{"formula": "tetragonal intermetallic Ta2MoMnRu2", "sg": "#107", "xc": "r2SCAN+rVV10", "remark": "doubtful: it includes the strain energy of another functional's geometry", "formation energy [eV per atom]": -0.11}
{"formula": "Cs4Tl2Rh2BrCl11", "sg": "Pm", "case": "middle pair", "xc": "HSE06", "shortest distance between the two Br atoms [Å]": 4.255}
{"formula": "Ca2SnS4", "sg": "Pbam", "case": "neutral Sn vacancy, 28-atom cell, from the pure elements", "xc": "LDA", "remark": "doubtful: it includes the strain energy of another functional's geometry", "formation energy [eV]": 6.33}
{"formula": "Li2TlAlSe4", "sg": "I-4", "case": "neutral Li vacancy (site 2 of 2), 32-atom cell", "xc": "PBEsol", "net spin moment of the cell [μB]": 0.975, "largest spin moment on one atom [μB]": 0.120}
{"formula": "monoclinic cobalt aluminum silicide Co4Al5Si", "sg": "#12", "xc": "PET-OMat-S (machine-learned potential)", "bulk modulus [GPa]": 145}
{"formula": "monoclinic lanthanum yttrium arsenide La5YAs6", "sg": "#12", "case": "V_As (q = 0) (site 2 of 2), 36-atom simulation cell", "xc": "LDA", "density of states within about 0.4 eV of the Fermi level [states/eV per atom]": 0.265}
{"formula": "tetragonal BiCa4N2SbZn2", "sg": "#139", "xc": "PBEsol", "volume [Å³ per atom]": 19.8}
{"formula": "monoclinic Hf3S4Se4Ta", "sg": "#8", "xc": "r2SCAN+D3(BJ)", "density of states within about 0.4 eV of the Fermi level [states/eV per atom]": 0.264}
{"formula": "Nb", "case": "(111) film, about 11 Å thick, with W for the outermost Nb", "xc": "PBEsol", "mean distance to the nearest neighbour [Å]": 2.720, "height between the outermost atoms [Å]": 8.489, "distance from a replaced site to the nearest atom of the rest of the film [Å]": 2.617}
{"formula": "monoclinic Bi2CdMg3Sb2Sr2", "sg": "#8", "xc": "PET-OMat-S (machine-learned potential)", "transverse speed of sound in a polycrystal [km/s]": 1.940, "elastic Debye temperature [K]": 202.5}
{"formula": "monoclinic CdMgSSe(010) slab", "sg": "#8", "case": "d_slab = 10.4 Å", "xc": "LDA", "electron affinity [eV]": 4.18}
{"formula": "MnPd2Ga", "sg": "P4/mmm", "case": "neutral Pd-on-Mn antisite, 32-atom cell, from the pure elements", "xc": "r²SCAN", "formation energy [eV]": -0.14}